Calculated properties

A surface Mo atom (bonded to 10 Mo, and to C of the adsorbate; level with the adsorbate-free surface's top heavy atom) beside the adsorbed product of the step Me* → CH2* + H* (earlier: Me is adsorbed alone) on bare (110)-oriented molybdenum surface (coverage 0.89 per nm²) was studied in r²SCAN ΔSCF on r²SCAN+rVV10 geometries (remark: the product may have lower forms), where its core-level Mo 3d5/2 binding energy (from the Fermi level, calibrated to one measured line) equals 227.82 eV, its core-level Mo 3d5/2 binding-energy shift (relative to the substrate's own line) equals -0.07 eV, its initial-state part of the Mo 3d5/2 shift (relative to the substrate's own line) equals 0.03 eV and its final-state (screening) part of the Mo 3d5/2 shift (relative to the substrate's own line) equals -0.10 eV.